Simulation summary

[r2SCAN meta-GGA] Ti6BN3 (space group P2_1/m, #11) (remark: the magnetic order is undecided): magnetization M = 0.03 μ_B/atom
[r2SCAN+rVV10] CuSbSe (space group Pnma): magnetization M = 0.00 μ_B/atom
[r2SCAN+rVV10] Hf2TaMn3 (space group P6_3/mmc, #194): magnetization M = 0.00 μ_B/atom
[r2SCAN meta-GGA] Mn4Al11 (space group P-1): magnetization M = 0.15 μ_B/atom
[r2SCAN+rVV10] BaPdS2 (space group Cmcm, #63): magnetization M = 0.00 μ_B/atom
[HSE06 hybrid DFT] calcite-type InBO3 (space group R-3c, #167): magnetization M = 0.00 μ_B/atom
[optB86b-vdW] DyClF2 (space group P21/m) (remark: 4f moments left out): magnetization M = 0.00 μ_B/atom
[r2SCANh] Ag2SiS3 (space group P2_1/c, #14): magnetization M = 0.00 μ_B/atom
[DFT (PBEsol)] Pd6AuZn (space group Fm-3m): magnetization M = 0.00 μ_B/atom
[r2SCAN+rVV10] Ca2SnBr6 (space group R-3m, #166): magnetization M = 0.00 μ_B/atom
[r2SCAN meta-GGA] Ni5(PO4)4 (space group P-1): magnetization M = 0.32 μ_B/atom
[r2SCAN meta-GGA] Ba2Zr7O16 (space group R-3, #148): magnetization M = 0.00 μ_B/atom
[r2SCAN+U] Li5Mn9TiO20 (space group P1, #1): magnetization M = 0.00 μ_B/atom
[r2SCAN meta-GGA] CuZnGaSe3 (space group I-42d): magnetization M = 0.00 μ_B/atom
[r2SCAN meta-GGA] Ni21Ga2B6 (space group Fm-3m, #225): magnetization M = 0.07 μ_B/atom
[r2SCAN meta-GGA] TiFeGe2 (space group Pbam, #55): magnetization M = 0.00 μ_B/atom